{"formula": "BiNaS2", "sg": "R-3m, #166", "case": "Na_Bi^{0} center, supercell of 28 atoms", "xc": "DFT-LDA", "net magnetic moment of the simulation cell (spin only) [Bohr magnetons]": 0.000, "maximum local spin moment [Bohr magnetons]": 0.000}
{"formula": "LiAg3Cl4", "sg": "C2/m", "case": "(100) surface, 12.8 Å film", "xc": "GGA-PBEsol", "VBM depth below vacuum [eV]": 6.10}
{"formula": "ordered W0.25Mo0.75N", "sg": "P-3m1, #164", "xc": "MACE-MPA-0 (machine-learned potential)", "elastic stiffness constant C44 [GPa]": 202.9}
{"formula": "Ga2InAl3P2Sb4", "sg": "C2, #5", "xc": "PET-MAD-S 1.6 (machine-learned potential)", "bulk modulus B_0 [GPa]": 57}
{"formula": "ZnCdSeTe", "sg": "P3m1, #156", "case": "(11-20) face, thickness t = 4.3 Å", "xc": "GGA-PBEsol", "VBM depth below vacuum [eV]": 5.78}
{"formula": "Zr5CN4", "sg": "R-3m, #166", "case": "Hf_Zr center (site 3 of 3), 5% Hf doping", "xc": "GGA-PBEsol", "DOS within ~0.4 eV of E_F [states/eV per atom]": 0.292}
{"formula": "CaMg3H8", "sg": "Immm", "xc": "HSE06@PBE", "calculated largest energy gap near the Fermi level [eV]": 3.922, "calculated gap between the highest occupied and lowest unoccupied levels [eV]": 3.922}
{"formula": "GaInLi3", "case": "(11-20) slab, thickness ≈ 9 Å, Al substituted for the outermost In", "xc": "GGA-PBE", "DOS within ~0.2 eV of E_F [states/eV per atom]": 0.287}
{"formula": "SrCaN", "sg": "P2/m", "case": "(110) surface, 6.3 Å film", "xc": "AM05", "work function [eV]": 0.83}
{"formula": "B20 NiSi", "sg": "P2_13, #198", "case": "(001) face, thickness t = 6.8 Å", "xc": "GGA-PBE", "DOS within ~0.2 eV of E_F [states/eV per atom]": 0.383}
{"formula": "cubic TiSrO3", "sg": "Pm-3m, #221", "xc": "GGA-PBE", "cell parameter a [Å]": 3.936, "observed": "a = 3.904 Å (cubic perovskite, 300 K, X-ray diffraction)"}
{"formula": "Fe2MoB4", "sg": "Immm, #71", "case": "(001) face, thickness t = 12.6 Å", "xc": "GGA-PBE", "work function [eV]": 4.46}
{"formula": "NiFe", "case": "(001) film, about 9 Å thick ({10-10} on the underlying hexagonal axes), with Cu for the outermost Fe", "xc": "GGA-PBEsol", "work function [eV]": 4.98}
{"formula": "NiPd2IrGe2", "sg": "P-4m2, #115", "case": "(001) face, thickness t = 6.4 Å", "xc": "DFT-LDA", "remark": "doubtful: it includes the strain energy of another functional's geometry", "γ_surf [J/m2]": 1.61}
{"formula": "SnScGeSbSe5", "sg": "P3m1, #156", "xc": "rev-vdW-DF2", "electron band mass [m0]": 0.57}
{"formula": "pyrite-type RuO2", "case": "H_O center, 1/16 substitution", "xc": "GGA-PBEsol", "remark": "doubtful: the average over energy may be far from the value at the Fermi level itself, and can even change the other way", "DOS within ~0.4 eV of E_F [states/eV per atom]": 0.518}
{"formula": "ordered AlP0.75As0.25", "sg": "P-4m2, #115", "case": "Se_P center (site 2 of 2), 1-in-12 doping, with +1.5% equibiaxial strain parallel to (001)", "xc": "GGA-PBE", "cell parameter a [Å]": 3.993, "c lattice constant [Å]": 10.95, "⟨d⟩ from the doped site to its 4 NNs [Å]": 2.563, "per-atom volume change ΔV/V_0 [%]": -0.202}
{"formula": "SnRb2F6", "sg": "P-3m1, #164", "case": "(10-10) face, thickness t = 10.7 Å", "xc": "HSE", "conduction band minimum below the vacuum level [eV]": 1.57}
{"formula": "Mo3WSeTe7", "sg": "P3m1, #156", "case": "Cl_Te center (site 5 of 7), 1/28 substitution", "xc": "r²SCAN+rVV10", "cell parameter a [Å]": 3.494, "c lattice constant [Å]": 28.15, "⟨d⟩ from the doped site to its 3 NNs [Å]": 2.498, "per-atom volume change ΔV/V_0 [%]": -0.789}
{"formula": "LaN3O6", "sg": "R3m, #160", "case": "Ba_La center, 1/5 substitution", "xc": "r²SCAN", "substitutional energy [eV]": 2.95}
{"formula": "ordered Sn0.2Si0.1Ge0.7", "sg": "Cm, #8", "case": "V_Ge^{0} center (site 7 of 7), 30-atom simulation cell, with respect to the elemental phases", "xc": "DFT-LDA", "remark": "doubtful: it includes the strain energy of another functional's geometry", "formation enthalpy [eV]": 3.08}
{"formula": "AlGa2P2As", "sg": "P3m1, #156", "case": "V_As^{0} center, 24-atom simulation cell, with respect to the elemental phases", "xc": "PET-OMAD-S+D3(BJ) (machine-learned potential)", "formation enthalpy [eV]": 2.96}
{"formula": "Al2Ga2Sr", "sg": "C2/m, #12", "case": "(010) face, thickness t = 6.6 Å", "xc": "GGA-PBE", "work function [eV]": 4.03}
{"formula": "Cd4ZnTe5", "sg": "Imm2", "xc": "PET-MAD-S 1.6 (machine-learned potential)", "bulk modulus B_0 [GPa]": 39}
{"formula": "Hg2MgSeTe2", "sg": "I-4m2", "case": "(100) surface, 9.2 Å film", "xc": "HSE", "calculated E_g [eV]": 1.55}
{"formula": "ZnO", "sg": "Imm2, #44", "case": "N_O center, 25% N-doped, under -4.5% (110) epitaxial strain", "xc": "LDA (VWN)", "remark": "doubtful", "net magnetic moment of the simulation cell (spin only) [Bohr magnetons]": 0.001, "maximum local spin moment [Bohr magnetons]": 0.000}
{"formula": "Mg2SnSiN4", "sg": "Pc", "xc": "GGA-PBE", "remark": "doubtful", "hole effective mass (harmonic mean over directions) [m0]": 1.297}
{"formula": "Pt4GeSi3", "sg": "P21/m", "xc": "GGA-PBE", "DOS within ~0.4 eV of E_F [states/eV per atom]": 0.263}
{"formula": "TiSnS4", "sg": "Cm", "case": "sheet, 3 layers", "xc": "PBE+D3(BJ)", "remark": "doubtful", "work function [eV]": 6.29}
{"formula": "CdSnSb2", "sg": "R3m", "case": "(11-20) surface, 9.3 Å film", "xc": "r²SCAN", "VBM depth below vacuum [eV]": 4.72}
{"formula": "RbBSe3", "sg": "P2_1/c, #14", "case": "(010) face, thickness t = 6.1 Å", "xc": "GGA-PBEsol", "calculated E_g [eV]": 1.83}
{"formula": "AlInScN3", "sg": "Imm2, #44", "case": "(010) face, thickness t = 4.5 Å", "xc": "GGA-PBEsol", "γ_surf [J/m2]": 0.99}